DFT results

At the BEEF-vdW on rescaled rev-vdW-DF2 geometries level, an interstitial N atom beneath the Al<sub>3</sub>Ta(110) surface with Al termination (weakest-bound N at 4.3 atoms/nm² (3/cell), most stable site at 2.15–5 Å depth, others still adsorbed) (remark: the same calculation in rev-vdW-DF2 missed its lab check on pure metals) shows a relative energy vs. surface N of 1.17 eV.
According to r2SCAN+rVV10 on rescaled rev-vdW-DF2 geometries, subsurface interstitial N under the Ru(10-10) surface (the most weakly bound atom of an adsorbed layer of 10.1 N atoms/nm² (7 per cell), with the others left on the surface, most stable site up to 2.15 Å deep) (remark: the same calculation in rev-vdW-DF2 missed its lab check on pure metals; metastable, as a structure with another adatom moved lies lower; reference state: metastable, as a structure with two adatoms bonded lies lower) has a relative energy vs. surface N of 0.57 eV.